InO3Sc (R-3, no. 148) | derived from r2SCAN and from AFQMC on cohesion (with the RPA's size correction) | cohesive energy density (CED) by auxiliary-field QMC: 0.475 eV/Å³
Be3Mo2N6W (Cm, no. 8) | derived from r2SCAN and from AFQMC on cohesion (with the RPA's size correction) | cohesive energy density (CED) by auxiliary-field QMC: 0.642 eV/Å³
Be2N2OSi (Cmc2_1, no. 36) | derived from r2SCAN and from AFQMC on cohesion (with the RPA's size correction) | cohesive energy density (CED) by auxiliary-field QMC: 0.746 eV/Å³